Pca2_1 HfO$_2$ (111) slab in vacuum (6 cation layers), polar axis c, with 1 × (OH⁻ added on the positive face and H⁺ added on the negative face), doped with 2 N for O and 1 O vacancy per 45 Å² cell, dopants in the outermost cation layer at the polarization's negative face by PBEsol on r²SCAN+rVV10 geometries (remark: not checked against measurements; includes a lasting rearrangement of the host) => solution energy (taking up NH3 and giving off H2O) 2.254 eV per N
a free-standing (0001) film of 6 cation layers cut from hexagonal (P-3m1) La2O3, indexed on a 3.9 × 3.9 × 6.1 Å cell, 2×2 cell, bare, doped with 2 N for O and 1 O vacancy per 53 Å² cell, dopants in the outermost cation layer by PBEsol on r²SCAN+rVV10 geometries (remark: not checked against measurements) => solution energy (taking up NH3 and giving off H2O) 3.368 eV per N, change on doping in the vacuum-level step (face near the dopants minus far face) -0.25 eV
Pca2_1 Hf$_{0.5}$Zr$_{0.5}$O$_2$ (111) slab in vacuum (6 cation layers), polar axis c, Hf and Zr in alternate planes, with 1 × (OH⁻ added on the positive face and H⁺ added on the negative face), doped with 2 N for O and 1 O vacancy per 45 Å² cell, dopants in the middle layers by one-shot HSE06 on r²SCAN+rVV10 orbitals and geometries (remark: not checked against measurements) => solution energy (taking up NH3 and giving off H2O) 2.893 eV per N